Computed values

| Formula | System | Method | Remark | Shortest Ta(adsorbate)-Ti(surface) bond length [Å] | Shortest Cl(adsorbate)-Ti(surface) bond length [Å] | Shortest Ta(adsorbate)-Si(surface) bond length [Å] | Largest Δr(Ta–Cl) upon adsorption [Å] |
|---|---|---|---|---|---|---|---|
| TaCl5 adsorbed on the clean C54 TiSi2(001) surface | associative (non-dissociative) adsorption at 0.64 nm⁻² | r2SCAN+rVV10 | the thin slab distorts; the surface is metastable, as it has a lower form; at best metastable, as a reacted form is lower in r2SCAN+rVV10 | 3.13 | 2.38 | 2.55 | 0.340 |